Computed values

r2SCAN meta-GGA run on cubic rubidium cerium neptunium oxide Rb2CeNpO6 (space group Fm-3m) finished: net magnetic moment μ = 0.0 μ_B/atom
r2SCAN+U run on triclinic magnesium vanadium oxide Mg9V10O24 (space group P-1) finished: net magnetic moment μ = 0.0 μ_B/atom
r2SCAN+U run on triclinic Ra2CuMnP4O14 (space group P1) finished: net magnetic moment μ = 0.0 μ_B/atom
r2SCAN+rVV10 run on orthorhombic MnBaGeS4 (space group Fdd2) finished: net magnetic moment μ = 0.0 μ_B/atom
r2SCAN meta-GGA run on monoclinic potassium cobalt uranium nitride KCoUN3 (space group P2_1/m) finished: net magnetic moment μ = 0.0 μ_B/atom
r2SCAN+U run on trigonal strontium rhodium plutonium oxide SrRhPuO6 (space group P-31c) finished: net magnetic moment μ = 0.0 μ_B/atom
r2SCAN meta-GGA run on tetragonal vanadium copper antimonide VCuSb (space group P4/nmm) finished: net magnetic moment μ = 0.0 μ_B/atom
r2SCAN meta-GGA run on orthorhombic intermetallic Co3Pt (space group Imm2) finished: net magnetic moment μ = 1.5 μ_B/atom